Simulation summary

tetragonal AuGaSe2 (P42/m), temperature: 300 K
functional: r2SCAN+rVV10
κ_lat: 2.5 W/(m·K)
isotopically pure lattice thermal conductivity: 2.5 W/(m·K)
phonon thermal conductivity κ_ph in grains of size 100 nm: 1.8 W/(m·K)
lattice heat diffusivity: 1.8 mm²/s
isochoric heat capacity per unit volume: 1.38 MJ/(m³ K)
heat-capacity-weighted anharmonic phonon linewidth as a percentage of frequency: 1.5